DFT results

[DFT-r2SCAN] Ca2YMg9 [R-3m]: number of electrons outside the atoms per formula unit = 2.90
[r2SCAN+rVV10] La6P5 [C2/m]: number of electrons outside the atoms per formula unit = 0.20
[DFT-r2SCAN] Y5Ga2Te [I4/mcm]: number of electrons outside the atoms per formula unit = 0.21
[r2SCAN+rVV10] Ba2Bi [P4/nmm]: number of electrons outside the atoms per formula unit = 0.17